First-principles data

cubic Si (Fd$\bar{3}$m), Bi_Si at the ISF on the (111) plane, net charge +1, measured from its energy on the bulk site by PBEsol on rescaled r²SCAN geometries (VASP) (remark: not checked against measurements) -> segregation energy in a hexagonally stacked layer 0.4 Å from the fault centre -0.057 eV, segregation energy in a hexagonally stacked layer 2.8 Å from the fault centre -0.054 eV
cubic Ge (Fd$\bar{3}$m), substitutional Ga solute on the Ge site at a coherent (111) twin boundary, net charge -1, measured from its energy on the bulk site by PBEsol on rescaled r²SCAN geometries (VASP) (remark: not checked against measurements) -> segregation energy in a hexagonally stacked layer 1.2 Å from the fault centre 0.017 eV, site energy ΔE in a cubic (ABC) stacking environment, 2.1 Å from the central plane of the planar defect 0.019 eV, site energy ΔE in a cubic (ABC) stacking environment, 4.5 Å from the central plane of the planar defect 0.000 eV
SiC (P63mc), Sn on Si's site at the stacking fault (4,1) on (0001), 4H polytype, Zhdanov numbers counted towards the Si face, charge 0, relative to its hexagonal site in the bulk by HSE06 on r²SCAN geometries (VASP) (remark: not checked against measurements) -> site energy at 0.3 Å from the fault center toward the cation face (cubic stacking) 0.043 eV, segregation energy E$_{seg}$ (negative if favorable) in locally cubic stacking, 2.2 Å from the fault center on the anion-face side 0.041 eV, E$_{seg}$ (hexagonal stacking, 2.8 Å from the fault midplane toward the cation face) 0.000 eV
GaAs (F-43m), Al on Ga's site at the antiphase boundary on (110), after sliding sideways from the ideal structure, charge 0, relative to its site in the bulk by HSE06 on r²SCAN geometries (VASP) (remark: not checked against measurements) -> E$_{seg}$ (0.9 Å from the fault midplane, coordinated by 1 Ga + 3 As) 0.247 eV, site energy at 3.0 Å from the fault center with 4 As neighbors 0.008 eV, site energy at 5.0 Å from the fault center with 4 As neighbors 0.003 eV